DFT results

formula & symmetry & case & theory & average distance from each atom to its closest neighbor [angstrom] & minimum first-shell distance around Nb [angstrom] & longest Nb–X distance (X = first-shell neighbor) [angstrom] \\
\hline
ScGe2NbO6 & Amm2 & -3% biaxial strain in the (001) plane, other dimensions held & GGA-PBE & 1.920 & 1.828 & 1.966 \\